Simulation summary

- In4AsSb3 [I-42m]: r2SCAN meta-GGA K0 46 GPa
- rhodium copper silicide (Rh2CuSi) [Fm-3m], copper-site zinc, 1 in 8: r2SCAN+rVV10 density of electronic states g(E) within roughly 0.4 eV on either side of the Fermi level 0.349 states/eV per atom
- GeSi3C3Sn [Amm2], (010) surface, 10.3 Å film: HSE06 hybrid DFT (remark: doubtful: it includes the strain energy of another functional's geometry) surface formation energy 1.6 J/m^2
- Ga4Al4N7P [Pm]: r2SCAN meta-GGA lattice constant a 5.603 Å, b 3.234 Å, unit cell dimension c 10.54 Å